1. Au6Zn2Sn (C2/m): r²SCAN N(E_F) with SOC 0.30 per eV per atom
2. Mg2Pt4Si3 (Cmce): r²SCAN N(E_F) with SOC 0.33 per eV per atom, cohesive energy E_c including the spin-orbit interaction 4.98 eV per atom
3. Sc3AuN (R-3c): r²SCAN N(E_F) with SOC 0.78 per eV per atom
4. La2Pt3AuGa4 (P-4m2): r²SCAN N(E_F) with SOC 0.62 per eV per atom
5. Tl3Pb2PuTe6 (C2/m): r2SCAN+rVV10 N(E_F) with SOC 0.51 per eV per atom
6. Sr2Ag4AuGa3 (P-4m2): r²SCAN N(E_F) with SOC 0.44 per eV per atom
7. EuPb (P4/mmm): r²SCAN N(E_F) with SOC 0.52 per eV per atom
8. LaAg2Sb2 (Cmcm): r2SCAN+rVV10 N(E_F) with SOC 0.31 per eV per atom
9. HfNbZn (Amm2): r²SCAN N(E_F) with SOC 0.86 per eV per atom, cohesive energy E_c including the spin-orbit interaction 4.70 eV per atom
10. Co2PtTe6 (P-31m): r2SCAN+rVV10 N(E_F) with SOC 0.37 per eV per atom
11. Ba5BiAs2 (I4/mcm): r2SCAN+rVV10 N(E_F) with SOC 0.05 per eV per atom
12. In2Te (Cmcm): r2SCAN+rVV10 N(E_F) with SOC 0.30 per eV per atom
13. Zr4C2BiP (P-6m2): r²SCAN N(E_F) with SOC 0.46 per eV per atom
14. RhAu2Zn3 (P4/mmm): r²SCAN N(E_F) with SOC 0.24 per eV per atom
15. ordered MnI1.5Br1.5 (Pm): r2SCAN+U+rVV10 N(E_F) with SOC 0.39 per eV per atom
16. Ta4CuSi (I422): r²SCAN N(E_F) with SOC 0.55 per eV per atom, cohesive energy E_c including the spin-orbit interaction 6.81 eV per atom
17. Hf4BN2 (Cmcm): r²SCAN N(E_F) with SOC 0.28 per eV per atom, cohesive energy E_c including the spin-orbit interaction 7.03 eV per atom
18. MoPd2Au (R3m): r²SCAN N(E_F) with SOC 0.76 per eV per atom
19. Sc12Ni6Bi (Im-3): r²SCAN N(E_F) with SOC 1.05 per eV per atom
20. Ir3Te2Se4 (C2/m): r²SCAN N(E_F) with SOC 0.25 per eV per atom
21. Sc4Ir2Au (R-3m): r²SCAN N(E_F) with SOC 0.41 per eV per atom
22. Zr6ZnTe2 (P-62m): r²SCAN N(E_F) with SOC 0.41 per eV per atom
23. Pd12ZnSb3 (P4/mmm): r²SCAN N(E_F) with SOC 0.29 per eV per atom
24. MgMnPt2 (P4/mmm): r²SCAN N(E_F) with SOC 0.26 per eV per atom, cohesive energy E_c including the spin-orbit interaction 4.59 eV per atom